{"compound": "In at the Σ5 (001) twist boundary in body-centred cubic Mo", "system": "solute coverage of one atom per 0.99 nm²", "method": "RPBE", "remark": "only its sign in r2SCAN was checked against measurements", "ΔW_sep per solute atom (Rice-Wang), as-cleaved solute site, negative for embrittlement [eV]": -1.42}
{"compound": "amorphous Ga-Zn mixed oxide with a molar Ga-to-Zn ratio of 1:1", "system": "O atom (of those within 4 Å) whose 1s level changes most at an O vacancy holding one H (charge +1)", "method": "LAK ΔSCF on r2SCAN geometries", "remark": "not checked against measurements; a learned potential made the glass; some sites include a lasting rearrangement of the glass", "1σ spread of the O 1s core-level binding-energy shift over 24 sites [eV]": 0.33}
{"compound": "reaction Me-amd* → CH3NC(CH3)NCH2* + H* on Al/Cu-terminated η2-CuAl(001) (axes b < c < a)", "system": "Me-amd: N,N'-dimethylacetamidinate", "method": "rev-vdW-DF2", "TS C···H distance (bond cleavage) [Å]": 1.61, "abs(ν_imag) at the TS, rigid slab [cm⁻¹]": 962, "net Bader charge of the adsorbate at the transition state [e]": -1.50, "zero-point energy contribution to the forward activation barrier [eV]": -0.21}
{"compound": "amorphous indium gallium zinc oxide with an atomic ratio of In:Ga:Zn = 1:2:1", "system": "O atom (neighbours Ga at 1.93 Å (which has 5 O), Ga at 1.95 Å (4 O), Zn at 1.98 Å (4 O), Zn at 2.16 Å (5 O)), pristine structure from quench run 5, 1 eV line broadening, absolute energy scale set by the measured peak of ZnO", "method": "r2SCAN with a full core hole", "remark": "not checked against measurements; a learned potential made the glass", "maximum cross-section σ_max of the 1st of 2 O K-edge absorption peaks [Mb]": 1.28, "absolute height of the 2nd of 2 peaks in the oxygen K-edge absorption spectrum [Mb]": 0.91}